r2SCAN gives Pt₄Os in R3̄m a density of 21.47 g/cm³, an energy above competing phases of 42 meV/atom, a cohesive energy of 6.13 eV/atom and a states at Fermi level of 1.21 per eV per atom.